At the MACE-MPA-0 (machine-learned potential) level, hexagonal Ti₄ZnPbC₂ (P-6m2) (-3% [11-20] uniaxial strain) shows a volume of 14.6 Å³ per atom.

According to PBEsol+U, a 2D slab of CdSn₃O₄ (lattice fixed to that of MgSn₃O₄) (remark: doubtful) has an electron affinity of 4.02 eV.

At the DFT-r2SCAN level, hexagonal Ti₂GaSi (P6₃/mmc) shows a density of states within about 0.2 eV of the Fermi level of 0.533 states/eV per atom.

According to DFT-PBE, ZrCuPb2 (P4/nmm) has a lowest optical phonon at the zone centre (negative if imaginary) of 27.67 cm⁻¹.